First-principles data

Cl substituting for Si in cobalt monosilicide (CoSi) [P2<sub>1</sub>3] was studied in LAK + defect scattering theory (remark: not checked against measurements; only the initial slope, as a whole at.% may add far less; may not be converged with the cell's size), where its residual resistivity in the dilute limit equals 833 μΩ cm per at.%.
Antisite Zr on the Si sublattice in zirconium monosilicide (ZrSi) [Cmcm] was studied in PBEsol + defect scattering theory (remark: not checked against measurements), where its residual resistivity in the dilute limit (averaged over directions) equals 76.8 μΩ cm per at.%.
Mg substituting for Ni in nickel monoaluminide (NiAl) [Pm-3m] was studied in PBEsol + defect scattering theory (remark: not checked against measurements), where its residual resistivity in the dilute limit equals 2.91 μΩ cm per at.%.
Within r²SCAN + defect scattering theory, interstitial Si in lutetium monosilicide (LuSi) [Cmcm] (remark: not checked against measurements) is found to have a residual resistivity in the dilute limit (averaged over directions) of 45.1 μΩ cm per at.%, a residual resistivity in the dilute limit (along a) of 72.2 μΩ cm per at.%, a residual resistivity in the dilute limit (along b) of 51.6 μΩ cm per at.% and a residual resistivity in the dilute limit (along c) of 11.4 μΩ cm per at.%.